DFT results

compound, space group, case, method, remark, result
CoCu, No. 166, -, TPSS, "doubtful: differences from other cells or methods may come from unequal k-meshes, smearings or other settings", electronic density of states near the Fermi level (within about 0.4 eV) 0.801 states/eV per atom; spin polarisation near the Fermi level -60.21 %
NiPtAg2Cu4, P4/mmm, "+2.4% biaxial strain in the (001) plane, other dimensions held", r²SCAN, -, electronic density of states near the Fermi level (within about 0.4 eV) 0.421 states/eV per atom